1. ordered Mg0.5Zn0.5Hf0.5Ti0.5N2 in P2/m, (001) in-plane biaxial strain of -1.2%: DFT-r2SCAN (remark: doubtful) average high-frequency dielectric constant 9.488, isotropically averaged refractive index n(λ → ∞) 3.080